Calculated properties

Crystal & Symmetry & Method & Remark & Top optical phonon [cm⁻¹] \\
\hline
monoclinic ordered ReS1.5Te0.5 & Pm, monoclinic & rVV10 & without LO-TO splitting & 376 \\
monoclinic Zn3AsCl2I & Pm, monoclinic & MACE-MPA-0+D3(BJ) (machine-learned potential) & without LO-TO splitting & 263 \\